Relaxed structures from a DFT study of these cases:
- a regular Si-Si bond with added H and F near the interface of SiO2 on Si(001) (model 3)
- a regular Si-Si bond near the interface of SiO2 on Si(001) (model 3)

They can include metastable forms and reference structures, such as a clean host or a free molecule. Learned potentials proposed many of the starting structures, and made any amorphous part.

A periodic cell (FH7O69Si133, charge +1, net moment 1 μB), relaxed in r2SCAN:
210
Lattice="10.8886 0 0 0 10.8886 0 0.5359 0.1607 30.0152" pbc="T T T"
O 2.819 8.245 0.119
O 8.294 2.762 0.25
Si 4.389 4.089 0.6
Si 1.676 7.139 0.554
Si 3.939 9.365 0.589
Si 1.28 1.317 0.66
Si 9.145 9.108 0.713
Si 7.248 1.597 0.773
Si 7.438 7.414 0.752
Si 9.363 3.846 0.887
Si 2.821 5.439 1.791
Si 2.829 0.085 1.925
Si 0.091 8.221 1.929
Si 5.57 8.262 1.912
Si 5.649 2.778 2.043
Si 8.256 5.57 2.004
Si 0.043 2.666 2.122
Si 8.317 10.874 2.056
Si 4.204 6.807 3.208
Si 4.207 1.416 3.31
Si 1.477 4.139 3.27
Si 1.444 9.613 3.287
Si 6.922 4.204 3.389
Si 9.699 6.837 3.354
Si 6.84 9.62 3.368
Si 9.631 1.317 3.468
Si 2.839 2.795 4.644
Si 2.84 8.205 4.576
Si 5.527 0.087 4.73
Si 8.279 2.788 4.705
Si 0.154 5.481 4.695
Si 5.517 5.527 4.69
Si 8.274 8.23 4.651
Si 0.142 10.901 4.757
Si 1.487 1.435 6.032
Si 9.659 4.132 6.044
Si 4.176 4.156 6.033
Si 1.504 6.879 6.011
Si 6.908 6.885 6.018
Si 4.161 9.565 6.008
Si 6.905 1.454 6.061
Si 9.625 9.57 6.055
Si 2.825 0.057 7.37
Si 8.284 0.082 7.394
Si 5.549 2.82 7.394
Si 11.01 2.776 7.401
Si 2.841 5.527 7.395
Si 8.274 5.515 7.357
Si 5.55 8.242 7.378
Si 11.01 8.224 7.373
Si 4.183 1.436 8.701
Si 1.472 4.157 8.735
Si 6.917 4.184 8.744
Si 9.631 6.88 8.704
Si 1.464 9.598 8.741
Si 6.913 9.611 8.729
Si 9.64 1.437 8.774
Si 4.205 6.886 8.761
Si 5.546 0.103 10.044
Si 10.985 5.533 10.045
Si 10.999 0.055 10.118
Si 2.851 2.799 10.07
Si 8.274 2.834 10.106
Si 5.574 5.539 10.125
Si 8.271 8.229 10.069
Si 2.838 8.26 10.107
Si 1.508 1.435 11.427
Si 6.854 1.481 11.412
Si 4.196 4.16 11.448
Si 9.632 4.24 11.441
Si 1.452 6.862 11.412
Si 4.23 9.646 11.431
Si 9.611 9.57 11.449
Si 6.933 6.91 11.491
Si 8.193 0.088 12.705
Si 11.063 2.888 12.688
Si 2.918 0.131 12.806
Si 5.543 2.833 12.845
Si 2.834 5.534 12.771
Si 10.982 8.178 12.794
Si 5.582 8.315 12.816
Si 8.29 5.571 12.885
Si 9.573 1.574 13.861
Si 1.586 9.527 14.012
Si 1.51 4.156 14.146
Si 4.181 6.936 14.092
Si 6.892 4.204 14.215
Si 6.898 9.693 14.228
Si 4.225 1.482 14.266
Si 9.657 6.885 14.319
H 9.679 9.697 14.679
Si 10.724 10.736 14.849
Si 8.261 2.71 15.421
Si 5.504 5.624 15.497
Si 2.766 8.181 15.498
Si 2.801 2.8 15.609
Si 10.999 5.365 15.584
Si 8.28 8.365 15.626
Si 5.507 0.093 15.676
O 1.77 1.733 16.429
O 10.565 10.935 16.597
Si 9.939 3.583 16.763
Si 6.676 7.171 16.816
Si 7.151 1.289 16.933
Si 3.965 4.504 16.897
Si 1.645 6.586 16.86
Si 3.95 9.637 16.862
Si 0.335 1.624 17.173
Si 9.226 9.878 17.218
O 2.811 5.564 17.41
O 8.189 0.171 17.603
H 3.009 10.531 17.597
O 6.778 2.332 18.132
H 9.497 3.949 18.128
O 0.928 7.32 18.132
O 4.839 4.089 18.211
Si 5.325 8.449 18.291
O 9.841 9.067 18.473
O 0.444 1.243 18.715
Si 6.207 3.62 18.936
O 7.309 4.841 19.025
O 9.559 6.427 19.131
Si 10.571 7.712 19.072
O 5.989 9.721 19.113
O 4.664 7.446 19.406
F 7.356 7.424 19.684
Si 8.126 6.029 19.783
Si 10.987 1.188 20.293
O 5.838 3.144 20.42
O 9.383 1.084 20.525
O 11.111 8.114 20.535
O 4.778 0.693 20.637
Si 5.722 10.269 20.623
O 0.664 2.538 20.933
O 0.779 10.728 20.887
O 3.302 2.781 21.047
Si 4.66 7.524 21.036
Si 4.791 2.203 21.232
O 7.117 10.733 21.256
O 8.219 5.737 21.356
O 5.027 9.055 21.449
O 1.701 4.834 21.533
O 3.16 7.13 21.494
Si 11.004 9.392 21.535
Si 8.619 0.183 21.652
Si 1.901 3.225 21.716
O 5.728 6.505 21.703
O 9.429 9.677 21.789
Si 2.458 5.983 22.391
Si 7.026 5.906 22.465
O 5.304 2.23 22.761
O 0.837 9.08 22.93
O 8.66 1.005 23.031
O 6.766 4.437 23.049
O 1.957 2.709 23.245
O 3.643 5.221 23.178
O 1.449 6.618 23.469
O 7.495 6.923 23.629
Si 6.046 3.213 23.816
H 1.222 2.794 23.858
Si 0.657 7.903 24.033
O 9.992 7.524 24.166
Si 8.129 1.108 24.552
O 7.11 2.352 24.666
Si 3.901 5.019 24.752
Si 8.586 7.103 24.816
O 4.99 3.838 24.857
O 7.384 10.609 24.934
O 4.397 6.441 25.332
O 1.226 8.392 25.447
O 9.427 1.406 25.47
O 2.539 4.558 25.471
O 8.726 5.659 25.547
H 2.798 10.368 25.721
O 5.577 8.769 25.786
O 8.116 8.253 25.865
Si 7.029 9.455 26.016
O 0.807 2.687 26.113
Si 4.698 7.572 26.448
Si 2.168 9.258 26.446
Si 10.231 2.177 26.637
Si 2.053 3.586 26.652
Si 9.055 5.1 27.029
O 3.324 8.238 26.995
O 3.264 2.645 27.147
O 9.407 3.513 27.053
O 5.468 4.154 27.441
O 7.033 10.176 27.47
O 10.332 5.968 27.556
O 5.54 6.826 27.624
O 1.24 9.875 27.627
O 5.45 1.445 27.691
O 10.464 1.105 27.826
Si 4.66 2.832 27.939
O 1.657 4.535 27.885
O 7.756 5.347 27.952
Si 6.161 5.431 28.172
Si 6.197 0.239 28.479
Si 0.614 5.532 28.592
Si 11.101 10.693 28.572
O 9.953 9.694 29.142
O 1.434 6.779 29.212
H 7.696 7.339 29.334
O 5.108 10.213 29.257
O 7.225 0.947 29.492
O 4.404 3.126 29.522
H 2.31 2.364 29.615
O 10.776 4.674 29.725
O 5.845 5.324 29.763
O 0.953 0.303 29.917

A periodic cell (FH7O69Si133, charge +2), relaxed in r2SCAN:
210
Lattice="10.8886 0 0 0 10.8886 0 0.5359 0.1607 30.0152" pbc="T T T"
O 2.839 8.211 0.156
O 8.33 2.728 0.253
Si 4.402 4.097 0.597
Si 1.693 7.115 0.603
Si 3.956 9.332 0.623
Si 1.29 1.268 0.663
Si 9.159 9.083 0.739
Si 7.268 1.571 0.755
Si 7.46 7.381 0.765
Si 9.436 3.787 0.868
Si 2.849 5.421 1.838
Si 5.597 8.226 1.942
Si 2.843 0.055 1.95
Si 5.675 2.767 2.032
Si 8.32 5.533 1.983
Si 0.112 8.212 1.967
Si 8.331 10.854 2.078
Si 0.074 2.61 2.158
Si 4.238 1.398 3.313
Si 1.507 4.1 3.296
Si 4.238 6.78 3.25
Si 1.472 9.59 3.327
Si 6.971 4.174 3.38
Si 9.728 6.806 3.37
Si 6.866 9.588 3.393
Si 9.654 1.28 3.506
Si 2.872 8.182 4.619
Si 5.555 0.068 4.746
Si 2.878 2.765 4.673
Si 8.307 2.765 4.736
Si 0.185 5.452 4.716
Si 5.572 5.494 4.715
Si 8.303 8.196 4.678
Si 0.174 10.869 4.811
Si 1.535 6.845 6.041
Si 4.199 9.548 6.04
Si 1.537 1.408 6.076
Si 6.934 1.425 6.089
Si 4.223 4.122 6.06
Si 9.694 4.112 6.072
Si 6.95 6.853 6.06
Si 9.65 9.527 6.094
Si 2.888 0.039 7.432
Si 8.308 0.05 7.43
Si 0.158 2.754 7.43
Si 5.588 2.787 7.438
Si 2.878 5.494 7.422
Si 8.323 5.489 7.411
Si 0.157 8.185 7.416
Si 5.587 8.224 7.411
Si 4.255 1.412 8.792
Si 9.677 1.407 8.794
Si 1.513 4.122 8.771
Si 6.963 4.143 8.785
Si 9.68 6.849 8.776
Si 4.238 6.865 8.78
Si 1.496 9.581 8.766
Si 6.935 9.593 8.784
Si 2.881 2.769 10.129
Si 5.613 5.515 10.134
Si 11.037 5.478 10.116
Si 2.868 8.242 10.125
Si 8.316 8.235 10.114
Si 11.046 10.94 10.145
Si 5.623 0.083 10.179
Si 8.318 2.778 10.155
Si 1.507 6.848 11.442
Si 1.535 1.406 11.498
Si 4.25 4.139 11.466
Si 9.676 4.149 11.5
Si 6.969 6.889 11.487
Si 4.204 9.636 11.493
Si 9.668 9.589 11.489
Si 6.994 1.436 11.577
Si 11.109 2.821 12.818
Si 2.905 5.527 12.792
Si 10.996 8.164 12.78
Si 5.612 8.298 12.798
Si 2.876 0.091 12.927
Si 5.562 2.795 12.882
Si 8.312 5.52 12.857
Si 8.409 10.953 12.952
Si 4.224 6.967 14.11
Si 1.478 9.472 14.115
Si 9.692 1.629 14.229
Si 1.574 4.185 14.168
Si 6.89 4.215 14.198
Si 9.669 6.87 14.225
Si 6.888 9.662 14.222
Si 4.227 1.475 14.322
Si 8.25 2.879 15.533
Si 11.092 5.522 15.521
Si 5.53 5.614 15.496
Si 2.845 8.205 15.532
Si 8.217 8.209 15.527
O 10.716 1.09 15.64
Si 5.599 0.125 15.677
Si 2.913 2.919 15.665
Si 0.323 10.315 15.921
Si 6.591 7.212 16.739
O 1.929 2.146 16.772
Si 9.911 3.954 16.76
Si 7.281 1.259 16.945
Si 4.061 4.537 16.919
Si 1.749 6.617 16.903
Si 4.059 9.69 16.854
Si 0.333 2.089 17.019
Si 9.259 9.623 17.021
H 1.357 10.493 16.959
O 8.361 10.963 17.351
O 2.886 5.563 17.46
H 3.228 10.615 17.673
H 9.563 4.279 18.145
O 6.883 2.174 18.242
O 4.972 4.008 18.159
O 0.965 7.295 18.156
Si 5.387 8.502 18.326
O 10.882 1.24 18.351
O 9.693 8.846 18.386
Si 6.293 3.516 18.959
O 7.397 4.737 19.03
Si 10.566 7.646 19.066
O 6.056 9.771 19.128
O 9.639 6.31 19.213
O 4.717 7.495 19.412
F 7.379 7.297 19.544
Si 8.179 5.939 19.803
Si 10.883 1.283 19.996
O 0.775 2.636 20.372
O 5.849 3.118 20.439
O 9.349 1.299 20.532
O 11.091 8.176 20.487
O 4.709 0.712 20.631
Si 5.736 10.348 20.633
O 0.696 10.818 20.58
O 3.288 2.873 21.008
Si 4.7 7.576 21.05
Si 4.738 2.228 21.227
O 7.096 10.916 21.242
O 1.688 4.959 21.298
Si 1.793 3.33 21.433
O 8.216 5.736 21.382
Si 10.977 9.527 21.382
O 3.186 7.218 21.464
O 5.101 9.099 21.455
Si 8.613 0.34 21.632
O 5.736 6.531 21.717
O 9.409 9.822 21.651
Si 2.391 6.06 22.266
Si 7.022 5.905 22.485
O 5.205 2.257 22.77
O 0.814 9.247 22.789
O 1.352 2.788 22.884
O 6.742 4.425 23.024
O 8.647 1.055 23.066
O 3.498 5.23 23.108
O 1.345 6.728 23.288
H 1.624 3.228 23.697
O 7.493 6.904 23.655
Si 5.988 3.232 23.806
Si 0.628 8.053 23.883
O 9.957 7.708 24.086
Si 8.057 1.117 24.569
O 7.019 2.352 24.672
Si 3.775 5.02 24.68
O 4.945 3.927 24.814
Si 8.619 7.168 24.798
O 7.294 10.61 24.899
O 2.424 4.343 25.267
O 4.145 6.441 25.341
O 1.263 8.508 25.282
O 8.884 5.745 25.536
O 9.3 1.401 25.557
O 5.525 8.711 25.735
H 2.777 10.493 25.733
O 8.084 8.28 25.854
Si 6.957 9.446 25.981
O 0.736 2.619 26.212
Si 4.576 7.578 26.419
Si 2.117 9.352 26.376
Si 1.986 3.555 26.611
Si 10.133 2.18 26.696
Si 9.037 5.156 27.036
O 3.248 8.327 26.971
O 9.36 3.562 27.073
O 3.209 2.664 27.168
O 5.423 4.132 27.429
O 6.948 10.165 27.436
O 1.122 9.915 27.531
O 5.394 6.807 27.594
O 5.386 1.434 27.733
O 1.665 4.685 27.708
O 10.248 6.002 27.724
O 7.666 5.422 27.839
O 10.334 1.12 27.911
Si 4.608 2.832 27.954
Si 6.085 5.441 28.126
Si 6.169 0.229 28.484
Si 0.625 5.517 28.607
Si 11.045 10.7 28.564
O 9.944 9.668 29.172
O 1.43 6.741 29.286
H 7.71 7.315 29.347
O 5.115 10.196 29.302
O 7.235 0.929 29.474
O 4.37 3.144 29.539
H 2.321 2.346 29.647
O 10.936 4.497 29.704
O 5.831 5.33 29.733
O 0.975 0.271 29.885

A periodic cell (FH7O69Si133), relaxed in r2SCAN:
210
Lattice="10.8886 0 0 0 10.8886 0 0.5359 0.1607 30.0152" pbc="T T T"
O 2.839 8.217 0.149
O 8.324 2.735 0.245
Si 4.406 4.093 0.598
Si 1.698 7.118 0.611
Si 3.957 9.337 0.626
Si 1.29 1.276 0.665
Si 9.168 9.087 0.746
Si 7.267 1.573 0.756
Si 7.462 7.391 0.772
Si 9.428 3.788 0.881
Si 2.851 5.422 1.832
Si 5.595 8.234 1.944
Si 2.841 0.06 1.951
Si 5.674 2.768 2.032
Si 8.316 5.539 1.987
Si 0.117 8.214 1.971
Si 8.33 10.861 2.075
Si 0.061 2.607 2.162
Si 4.231 1.408 3.319
Si 1.5 4.106 3.294
Si 4.233 6.788 3.254
Si 1.467 9.6 3.336
Si 6.964 4.183 3.386
Si 9.723 6.815 3.376
Si 6.861 9.601 3.394
Si 9.644 1.284 3.518
Si 2.868 8.191 4.622
Si 5.55 0.079 4.75
Si 2.87 2.778 4.675
Si 8.299 2.776 4.739
Si 0.18 5.462 4.717
Si 5.563 5.504 4.718
Si 8.297 8.21 4.679
Si 0.167 10.88 4.817
Si 1.526 6.859 6.047
Si 4.192 9.562 6.046
Si 1.528 1.425 6.082
Si 6.923 1.441 6.097
Si 4.21 4.138 6.067
Si 9.685 4.126 6.077
Si 6.939 6.872 6.06
Si 9.639 9.542 6.102
Si 2.88 0.057 7.433
Si 8.298 0.068 7.437
Si 0.149 2.773 7.435
Si 5.576 2.806 7.442
Si 2.868 5.512 7.43
Si 8.311 5.511 7.407
Si 0.145 8.201 7.42
Si 5.579 8.241 7.418
Si 4.244 1.431 8.798
Si 9.664 1.432 8.803
Si 1.498 4.144 8.782
Si 6.95 4.171 8.784
Si 4.227 6.885 8.79
Si 9.663 6.867 8.779
Si 1.484 9.601 8.767
Si 6.923 9.614 8.795
Si 11.034 0.072 10.149
Si 2.87 2.79 10.134
Si 5.604 5.537 10.145
Si 11.016 5.503 10.122
Si 2.854 8.268 10.126
Si 8.303 8.254 10.125
Si 5.612 0.111 10.187
Si 8.304 2.814 10.154
Si 1.487 6.874 11.442
Si 1.521 1.43 11.507
Si 4.235 4.159 11.475
Si 9.653 4.185 11.516
Si 6.954 6.914 11.507
Si 9.656 9.616 11.496
Si 4.192 9.658 11.495
Si 6.984 1.482 11.576
Si 11.095 2.852 12.822
Si 2.894 5.567 12.782
Si 10.979 8.187 12.79
Si 5.586 8.331 12.803
Si 2.866 0.115 12.933
Si 8.381 0.103 12.935
Si 5.554 2.831 12.902
Si 8.296 5.549 12.892
Si 4.234 6.951 14.117
Si 1.473 9.491 14.121
Si 9.671 1.659 14.227
Si 1.565 4.225 14.163
Si 6.835 4.277 14.244
Si 6.899 9.687 14.208
Si 4.219 1.494 14.338
Si 9.627 6.944 14.257
Si 8.222 2.909 15.527
Si 11.064 5.556 15.51
Si 2.856 8.214 15.52
Si 8.104 8.223 15.536
O 10.711 1.119 15.628
Si 5.594 5.775 15.564
Si 5.586 0.118 15.679
Si 2.926 2.975 15.662
Si 0.321 10.339 15.924
O 1.923 2.207 16.762
Si 9.88 3.99 16.751
Si 7.275 1.265 16.935
Si 4.114 4.603 16.891
Si 1.75 6.625 16.884
Si 4.139 9.594 16.89
H 1.382 10.542 16.933
Si 0.325 2.134 16.995
Si 7.016 6.88 17.034
Si 9.233 9.613 16.977
O 8.379 0.1 17.339
O 2.883 5.571 17.448
H 3.289 10.495 17.723
H 9.542 4.304 18.14
O 0.957 7.285 18.147
O 6.884 2.176 18.246
O 4.995 4.04 18.154
Si 5.57 8.358 18.235
O 10.891 1.273 18.333
O 9.678 8.832 18.354
Si 6.284 3.507 18.979
Si 10.551 7.643 19.043
O 6.113 9.697 19.097
O 7.406 4.671 19.218
O 9.666 6.297 19.289
O 4.824 7.41 19.374
Si 8.196 5.938 19.867
F 7.463 7.361 19.864
Si 10.856 1.294 19.966
O 0.718 2.647 20.395
O 5.77 3.049 20.427
O 9.32 1.288 20.499
O 11.099 8.201 20.456
O 4.692 0.616 20.619
Si 5.753 10.269 20.574
O 0.68 10.843 20.574
Si 4.767 7.503 20.991
O 3.232 2.748 21.061
Si 4.704 2.129 21.217
O 7.077 10.897 21.23
O 1.721 4.929 21.276
Si 1.762 3.302 21.444
O 3.237 7.17 21.412
O 5.154 9.023 21.431
Si 10.969 9.538 21.352
O 8.281 5.661 21.459
Si 8.59 0.33 21.599
O 9.404 9.823 21.649
O 5.747 6.448 21.741
Si 2.421 6.045 22.222
Si 7.046 5.841 22.496
O 5.194 2.181 22.764
O 0.802 9.253 22.77
O 1.285 2.824 22.912
O 8.627 1.054 23.039
O 6.738 4.366 23.054
O 3.495 5.209 23.105
O 1.368 6.732 23.234
H 1.585 3.278 23.705
O 7.481 6.848 23.688
Si 5.963 3.168 23.794
Si 0.632 8.039 23.838
O 9.966 7.677 24.069
Si 8.06 1.097 24.546
O 6.984 2.295 24.686
Si 3.78 4.995 24.668
O 4.907 3.857 24.802
Si 8.632 7.136 24.789
O 7.34 10.571 24.897
O 1.268 8.485 25.248
O 2.417 4.366 25.285
O 4.19 6.407 25.33
O 9.312 1.412 25.523
O 8.921 5.721 25.538
O 5.546 8.694 25.734
H 2.78 10.468 25.714
O 8.105 8.246 25.861
Si 6.985 9.419 25.98
O 0.746 2.616 26.215
Si 2.118 9.322 26.347
Si 4.595 7.555 26.402
Si 1.994 3.555 26.618
Si 10.14 2.167 26.679
O 3.254 8.297 26.936
Si 9.054 5.14 27.039
O 9.37 3.545 27.081
O 3.221 2.661 27.16
O 5.443 4.122 27.417
O 6.959 10.152 27.433
O 1.125 9.884 27.507
O 5.405 6.796 27.591
O 5.394 1.423 27.722
O 1.674 4.667 27.734
O 10.262 5.988 27.73
O 7.68 5.415 27.834
O 10.335 1.089 27.877
Si 4.622 2.824 27.946
Si 6.099 5.431 28.123
Si 6.178 0.22 28.48
Si 11.061 10.684 28.546
Si 0.634 5.51 28.624
O 9.965 9.662 29.173
O 1.436 6.741 29.288
O 5.121 10.193 29.298
H 7.712 7.327 29.352
O 7.24 0.931 29.465
O 4.385 3.14 29.527
H 2.324 2.377 29.671
O 10.938 4.497 29.72
O 5.841 5.32 29.726
O 1.009 0.283 29.842

A periodic cell (FH7O69Si133, charge +2), relaxed in HSE06:
210
Lattice="10.8886 0 0 0 10.8886 0 0.5359 0.1607 30.0152" pbc="T T T"
O 2.83 8.197 0.18
O 8.324 2.723 0.281
Si 4.395 4.109 0.644
Si 1.678 7.107 0.623
Si 3.945 9.321 0.643
Si 1.287 1.274 0.711
Si 7.258 1.576 0.788
Si 7.462 7.382 0.791
Si 9.153 9.094 0.756
Si 9.44 3.781 0.87
Si 2.833 5.422 1.862
Si 2.831 0.036 1.974
Si 8.325 5.526 1.988
Si 0.1 8.208 1.975
Si 5.588 8.217 1.953
Si 5.671 2.77 2.059
Si 8.312 10.849 2.094
Si 0.063 2.615 2.182
Si 4.227 1.39 3.326
Si 1.497 4.096 3.32
Si 4.229 6.773 3.262
Si 1.458 9.574 3.343
Si 6.976 4.171 3.394
Si 9.722 6.798 3.379
Si 6.85 9.579 3.404
Si 9.639 1.269 3.514
Si 2.858 8.164 4.621
Si 2.863 2.749 4.681
Si 8.296 2.746 4.737
Si 0.171 5.442 4.727
Si 5.561 5.48 4.712
Si 8.286 8.18 4.675
Si 5.537 0.053 4.753
Si 0.148 10.851 4.806
Si 1.526 6.829 6.044
Si 4.177 9.529 6.038
Si 1.506 1.386 6.064
Si 6.919 1.409 6.088
Si 4.214 4.109 6.058
Si 9.682 4.085 6.072
Si 6.934 6.836 6.054
Si 9.63 9.507 6.094
Si 0.141 2.726 7.426
Si 5.57 2.767 7.429
Si 2.868 5.476 7.417
Si 8.297 5.454 7.39
Si 0.134 8.158 7.405
Si 5.564 8.199 7.398
Si 2.841 10.898 7.405
Si 8.286 10.916 7.423
Si 4.197 1.39 8.737
Si 9.663 6.798 8.744
Si 9.652 1.381 8.789
Si 1.508 4.093 8.754
Si 6.947 4.118 8.78
Si 4.227 6.841 8.781
Si 1.47 9.544 8.76
Si 6.905 9.564 8.767
Si 5.537 0.061 10.101
Si 2.876 2.75 10.113
Si 8.297 2.753 10.148
Si 11.015 5.426 10.085
Si 5.596 5.483 10.132
Si 2.841 8.206 10.12
Si 8.286 8.169 10.061
Si 11.016 10.901 10.13
Si 1.501 6.769 11.42
Si 9.615 9.519 11.427
Si 1.504 1.396 11.455
Si 6.867 1.416 11.475
Si 4.244 4.109 11.477
Si 9.686 4.108 11.499
Si 6.966 6.845 11.48
Si 4.178 9.612 11.475
Si 10.95 8.077 12.717
Si 8.2 10.864 12.736
Si 11.085 2.754 12.823
Si 2.872 5.449 12.812
Si 5.584 8.255 12.758
Si 2.872 0.14 12.891
Si 5.569 2.795 12.91
Si 8.331 5.484 12.852
Si 1.61 9.321 13.897
Si 9.559 1.378 13.965
Si 4.248 6.902 14.078
Si 1.574 4.087 14.219
Si 7.002 4.148 14.248
Si 6.841 9.602 14.206
Si 4.216 1.484 14.348
Si 9.696 6.797 14.257
H 0.437 9.647 14.991
Si 8.382 2.688 15.5
Si 5.706 5.705 15.475
Si 2.853 8.164 15.467
Si 8.335 8.285 15.511
Si 10.636 10.945 15.521
Si 11.101 5.415 15.569
Si 5.559 0.09 15.656
Si 3.07 3.023 15.758
O 0.998 0.903 16.082
Si 6.559 7.48 16.684
Si 10.106 3.671 16.758
Si 3.888 9.763 16.796
Si 7.222 1.227 16.938
Si 4.228 4.69 16.889
Si 1.778 6.6 16.859
Si 9.274 9.79 17.016
O 2.355 2.591 17.22
Si 0.832 2.039 17.257
O 3.012 5.67 17.397
H 2.912 10.684 17.426
O 8.207 10.921 17.509
H 9.629 4.056 18.096
O 1.072 7.321 18.128
O 6.771 2.172 18.178
O 5.094 4.201 18.169
Si 5.209 8.68 18.315
O 9.89 8.954 18.261
O 11.217 1.233 18.557
Si 6.337 3.529 18.947
O 7.593 4.581 19.043
F 7.328 7.082 18.98
Si 10.666 7.717 18.997
O 9.705 6.396 19.089
O 5.933 9.891 19.131
O 4.689 7.597 19.405
Si 8.256 5.932 19.631
Si 10.978 1.296 20.167
O 5.85 3.146 20.411
O 11.148 8.23 20.436
O 9.396 1.249 20.533
O 0.734 2.686 20.621
O 4.701 0.779 20.737
Si 5.709 10.415 20.668
O 0.77 10.85 20.794
O 3.295 2.945 21.044
Si 4.683 7.644 21.047
O 8.217 6.019 21.215
O 7.119 10.91 21.218
Si 4.747 2.315 21.261
O 1.702 5.006 21.405
Si 11.001 9.507 21.432
O 3.189 7.259 21.495
O 5.082 9.158 21.475
Si 8.639 0.295 21.62
Si 1.831 3.387 21.577
O 9.415 9.765 21.625
O 5.749 6.613 21.672
Si 2.436 6.104 22.341
Si 7.077 6.022 22.387
O 5.244 2.408 22.788
O 0.8 9.194 22.84
O 6.889 4.5 22.859
O 8.695 0.982 23.062
O 1.503 2.857 23.055
O 3.575 5.288 23.148
O 1.419 6.74 23.405
O 7.537 6.962 23.604
Si 6.131 3.373 23.742
H 1.85 3.289 23.841
Si 0.65 8.041 23.971
O 9.993 7.661 24.158
Si 8.101 1.153 24.552
O 7.154 2.459 24.573
Si 3.886 5.08 24.714
O 5.185 4.141 24.79
Si 8.605 7.197 24.811
O 7.259 10.709 24.941
O 2.603 4.28 25.298
O 4.126 6.515 25.385
O 1.264 8.548 25.354
O 9.35 1.413 25.534
O 8.792 5.782 25.576
O 8.075 8.355 25.813
O 5.524 8.76 25.766
H 2.776 10.537 25.776
Si 6.948 9.511 25.994
O 0.755 2.668 26.202
Si 2.128 9.397 26.434
Si 4.584 7.631 26.466
Si 2.018 3.569 26.632
Si 10.159 2.205 26.681
O 9.356 3.573 27.042
O 3.267 8.385 27.026
Si 9 5.157 27.054
O 3.17 2.648 27.274
O 5.349 4.153 27.468
O 6.943 10.194 27.463
O 5.41 6.829 27.612
O 1.137 9.951 27.588
O 1.649 4.745 27.659
O 10.212 5.998 27.745
O 5.377 1.45 27.777
O 10.352 1.148 27.896
O 7.635 5.375 27.878
Si 4.586 2.834 28.022
Si 6.055 5.445 28.157
Si 6.158 0.239 28.521
Si 0.605 5.515 28.608
Si 11.036 10.736 28.593
O 9.934 9.703 29.193
O 1.405 6.723 29.316
O 5.11 10.196 29.331
H 7.713 7.303 29.376
O 7.217 0.936 29.512
O 4.374 3.14 29.603
H 2.35 2.347 29.711
O 10.937 4.461 29.684
O 5.798 5.345 29.76
O 0.938 0.317 29.921
